| Compound | Symmetry | Theory | Result |
|---|---|---|---|
| CsNa<sub>2</sub>PuI<sub>6</sub> | R3, rhombohedral | r2SCAN+rVV10 | DOS effective mass m<sub>d</sub>* of the conduction band 12 m_e; N<sub>c</sub> at 300 K 1e+21 cm^-3; energy distance to the next-lowest conduction band with the same spin orientation 0.02 eV; separation between E<sub>c</sub>↑ and E<sub>c</sub>↓ 1.72 eV; m<sub>h</sub>* (DOS) 18 m_e; effective DOS N<sub>v</sub> (T = 300 K) 2e+21 cm^-3 |
| Ba(VO)2(HSeO3)2(SeO3)2 | P21/c | r2SCAN+U | DOS effective mass m<sub>d</sub>* of the conduction band 5.1 m_e; N<sub>c</sub> at 300 K 2.9e+20 cm^-3; energy distance to the next-lowest conduction band with the same spin orientation 0.00 eV; separation between E<sub>c</sub>↑ and E<sub>c</sub>↓ 0.65 eV; effective mass of holes 8.7 m_e; m<sub>h</sub>* (DOS) 4.9 m_e |
| C<sub>16</sub>H<sub>12</sub>Cl<sub>2</sub>OS | P2<sub>1</sub>, monoclinic | r2SCAN+rVV10 | DOS effective mass m<sub>d</sub>* of the conduction band 12 m_e; N<sub>c</sub> at 300 K 1e+21 cm^-3; E<sub>CB2</sub> − E<sub>CB1</sub> 0.00 eV; effective mass of holes 2.9 m_e; m<sub>h</sub>* (DOS) 3.2 m_e; effective DOS N<sub>v</sub> (T = 300 K) 1.4e+20 cm^-3 |
| YAc(CN2)3 | R3 | DFT-r2SCAN | DOS effective mass m<sub>d</sub>* of the conduction band 1.6 m_e; N<sub>c</sub> at 300 K 4.9e+19 cm^-3; E<sub>CB2</sub> − E<sub>CB1</sub> 0.27 eV; effective mass of holes 2.9 m_e; m<sub>h</sub>* (DOS) 9.6 m_e; effective DOS N<sub>v</sub> (T = 300 K) 7.5e+20 cm^-3 |